A15 AuNb₃, -0.75% uniaxial strain along [001] / rMS-RPBEl / density of states within about 0.2 eV of the Fermi level 1.454 states/eV per atom
CoFeLa in Imma, orthorhombic / r2SCAN / formation energy 0.11 eV/atom
NiOsPtRh in Pmmm, orthorhombic / AM05 / density of states within about 0.2 eV of the Fermi level 1.474 states/eV per atom / mean Fermi velocity 3.035 10⁵ m/s
O₈PSc₂V in I4̄m2, tetragonal, at 3 GPa / PBEsol+U / electron effective mass 1.55 m_e
Cu3AsS3Se in Cm, -2.25% biaxial strain in the (010) plane, other dimensions held / r2SCAN / mean distance to the nearest neighbour 2.246 Å / shortest distance from S to its first shell of neighbours 2.225 Å / longest distance from S to its first shell of neighbours 2.270 Å
SeSn in Pm3̄m, cubic / RPA@r²SCAN / formation energy -0.19 eV/atom [observed: SeSn (Pnma): formation enthalpy = -0.46 eV/atom (298.15 K)]
WCrNi6 in Pmm2 / HSE06 / magnetic moment 0.00 μB/atom
C₇H₉NO₂Se in P1, triclinic / r²SCAN+D3(BJ) / formation energy -0.14 eV/atom
Ge-III / HSE06 / calculated smallest direct gap 0.999 eV
ordered Sn₀.₇₅Ge₀.₂₅O₂ in C222, orthorhombic / vdW-DF2 (remark: doubtful: the gap is so narrow that the bands may be crossed or inverted) / calculated smallest direct gap 0.075 eV
MgAgHg2Te4 in Ama2 / SOGGA / calculated band gap 0.00 eV
Ag₂Cl₅In in Cmcm, orthorhombic / r2SCAN / hole mass (harmonic mean over directions) 1.348 m_e